Calculated properties

When the aqueous cleavage of the Si-N bond of Si(OH)3-NH2 (a cluster model of silicon nitride) by water (helped by H2PO4⁻) (3 further explicit waters, etchant at 1 mol/L, associative path) is calculated with ωB97M-V/C-PCM//B3LYP-D4 (remark: this method missed its lab check; ωB97M-V's Si-N barriers are far below those from measured etch rates), the effective activation Gibbs energy at 25 °C (maximum rise above the lowest preceding minimum, reactants included) is 28.4 kJ mol⁻¹ and the decadic logarithm of the Eyring–Polanyi rate per bond in s⁻¹ at 25 °C with etchant at 1 mol dm⁻³ is 7.8.
We ran r2SCAN+rVV10 on the reaction Si-H + H2O → Si-OH + H2 of one molecule with one Si-H bond in hydrogenated amorphous silicon carbonitride (a-SiCN:H, 21 at.% H, Si₄₆N₃₂C₂₆H₂₈ cell) (for a representative 1.49 Å bond between the Si under attack (bound to 1 H, 1 N, 2 C) and the leaving-group H (bound to 1 Si)) (remark: the glass is a bond-switching model; other bonds change too; this glass's gap and easiest reactions may be those of defects) and found that its zero-point correction ΔE_ZPE for the intact molecule adjacent to the bond before reaction (vs. isolated molecule and pristine glass) is 0.10 eV and its reaction zero-point correction ΔZPE (vs. free gas and empty glass, by-product outgassed) is -0.15 eV.
We ran rev-vdW-DF2 on the reaction CH3NH2* → CH3NH* + H* on Si-terminated tetragonal MoSi2(112) (remark: this method missed its lab check) and found that its forward barrier Ea,fwd, referenced to the adsorbed reactant is 0.91 eV and its transition-state energy referenced to the vapour-phase reactant is -0.34 eV.
We ran r2SCAN-D4//PBE0-D3(BJ) on the gas-phase reaction GaCl2(NHiPr) → GaCl2 + NHiPr (remark: not checked against measurements) and found that its BDE at 298 K is 314.7 kJ mol⁻¹.
We ran optB88-vdW//rev-vdW-DF2 on the reaction CHNH* → CH* + NH* on Al/Ir-terminated IrAl(110) (remark: the same calculation in rev-vdW-DF2 missed its lab check) and found that its forward barrier Ea,fwd, referenced to the adsorbed reactant is 1.28 eV.
When SiClF₃* → SiClF₂* + F* on the Si-terminated NiSi₂(111) surface is calculated with optB88-vdW//rev-vdW-DF2 (remark: the same calculation in rev-vdW-DF2 missed its lab check), the forward barrier Ea,fwd, referenced to the adsorbed reactant is 0.92 eV and the transition-state energy referenced to the vapour-phase reactant is 0.58 eV.
We ran r²SCAN on the Σ9 (771)/(-5-57)[1-10] asymmetric tilt grain boundary in diamond-cubic Ge (remark: a lower structure may exist) and found that its maximum interstitial hole radius (hole center to nearest nucleus) is 2.96 Å.
When the reaction O-H* + APTES → O-Si(OEt)2(C3H8N)* + EtOH (APTES = (3-aminopropyl)triethoxysilane) on amorphous SiO2 with 4.1 OH per nm² (1.45 nm² cell, gas at 10 Pa) is calculated with transition-state theory on optB88-vdW//r2SCAN+rVV10 (remark: r2SCAN+rVV10 missed its lab check on sticking probabilities; a lower path may exist; one patch of a glass that a learned potential made; the slab has a lower form; with estimated vibrations), the log10(net TOF / s⁻¹) at 150 °C, without competing reactions is -2.0, the log10(net TOF / s⁻¹) at 250 °C, without competing reactions is 0.8, the log10(net TOF / s⁻¹) at 350 °C, without competing reactions is 0.9 and the log10(net TOF / s⁻¹) at 450 °C, without competing reactions is 0.1.
We ran HSE06 on r2SCAN geometries on an In atom (bonded to 6 O; 3.88 Å from the defect) at an O vacancy (charge 0; the missing O was bonded to 3 In; nearest metals In at 1.5 Å, In at 1.8 Å, In at 3.0 Å, In at 3.6 Å and In at 3.7 Å) in amorphous In2O3 (remark: such values missed their lab check, which had only other elements; a learned potential made the glass) and found that its ¹¹⁵In quadrupole coupling C_Q (eQV_zz/h) is 120 MHz.
When perovskite SrTiO₃:Ca (4 Ca_Sr per 8 f.u.) (single SQS, (110) film under 0% biaxial strain, space group Pm, pseudocubic axes a ≤ b) is calculated with GGA-PBEsol (remark: not checked against measurements; for one orientation of the dopants), the lattice parameter along the a axis is 3.830 Å, the unit-cell edge length b is 3.901 Å, the c is 3.863 Å and the V_cell/Z is 57.71 Å3.
We ran HSE on wurtzite GaN with Zn on 8.33% of the cation sites and Zr on 8.33% of the cation sites (stress-free, one quasi-random Ga40Zn4Zr4N48 cell) (remark: not checked against measurements) and found that its piezoelectrically stiffened longitudinal sound velocity along the c axis is 7.56 km s⁻¹.
When gaseous TiF3(OH) (name: trifluoro(hydroxo)titanium) is calculated with ωB97X-D3(BJ), the Ti–F distance (center to ligand) is 1.754 Å, the titanium–oxygen distance is 1.766 Å, the F-Ti-F bond angle (min.) is 108 degrees, the θ_max(F–Ti–F) is 110 degrees, the minimum bond angle θ(F–Ti–O) is 109 degrees and the max. bond angle F-Ti-O is 110 degrees.